Within optB88-vdW//rev-vdW-DF2, F-precovered Ir(111) (3.9 F per nm²) with adsorbed CH$_2$OH (1.03 nm² cell) (remark: the same calculation in rev-vdW-DF2 missed its lab check on clean surfaces) is found to have an E$_{form}$ (ref. CH$_4$(g), H$_2$O(g), H$_2$(g)) of 0.07 eV and a coverage-induced change in adsorption energy from the clean surface (positive if weaker) of -0.67 eV. Within HSE06 hybrid DFT, an N vacancy near the interface of Si3N4 on the polar faces of GaN (3.9 Å into the GaN from interface 1, the Ga face, (0001), of GaN against Si3N4, at a site bonded to 4 Ga, Fermi level at the VBM of GaN, against N2 molecules) (remark: one site in one model; not checked against measurements) is found to have an E$_f$ (q = +3) of 0.10 eV, an E$_f$ (q = +2) of 0.62 eV, an E$_f$ (q = +1) of 1.03 eV, an E$_f$ (q = 0) of 3.86 eV and an E$_f$ (q = -1) of 6.96 eV.